Calculated properties

| Crystal | Space group | Case | Functional | Remark | Result |
|---|---|---|---|---|---|
| beta-PbTeO₃ | - | (100) surface, O termination above O and Pb₂Te₂ | r²SCAN | - | change in distance of the outermost O atoms from the slab midplane on relaxation -0.29 Å |
| SnV₃O₉ | Cc | - | r2SCAN+U | - | total magnetic moment per atom 0.08 Bohr magnetons per atom |
| AgPS | Pnma | (011) surface, Ag termination above P | r²SCAN | - | computed surface bandgap E_g 0.00 eV |
| SnTe | Cmcm | - | r2SCAN+rVV10 | - | out-of-plane distance between a layer's outermost nuclei 3.08 Å; bulk layer spacing d 6.22 Å; shortest interlayer contact 3.94 Å |
| UAs₂ | P4/nmm | (001) surface, As termination above U | r²SCAN | - | U magnetic moment (topmost sites, within atomic spheres) 2.02 μB |
| 3R-CuScO₂ | - | (011̄2) surface, O termination above CuSc | r²SCAN | - | surface energy 0.86 J/m2 |
| La₆PS₅ | C2/m | (101̄) surface, La₆PS₅ termination above La₆PS₅ | r2SCAN+rVV10 | - | WF 2.16 eV |
| CaLa3O4Se3 | Amm2 | (010) surface, ending in CaLa3O4Se3 over CaLa3O4Se3 | r²SCAN | - | direction-averaged surface stress (tensile positive) -0.7 N/m |
| SrRhPt | Imma | (011) surface, ending in Sr over Rh2Pt | r²SCAN | - | WF 1.69 eV |
| Mo₂Si | I4/mcm | (110) surface, 2 Mo termination above Mo | r²SCAN | - | WF 4.33 eV |
| Na4HgP2 | R-3m | O on P's site | r2SCAN+rVV10 with HSE06 band edges | further charges may be stable | ZPL (h⁺ capture at q = -1) 0.97 eV; lattice reorganization energy λ (h⁺ capture, initial q = -1) 0.58 eV; average phonon energy ⟨ħω⟩ for hole trapping at a defect of charge -1 14 meV; classical hole capture barrier from the configuration coordinate diagram (initial charge -1) 0.06 eV |
| Ga₂GeTe | I4̄2d | antisite Ge on the Te sublattice | r2SCAN+rVV10 with HSE06 band edges | further charges may be stable | (1-/2-) double acceptor level above the valence band 0.13 eV; (1-/2-) double acceptor level below the conduction band 1.00 eV |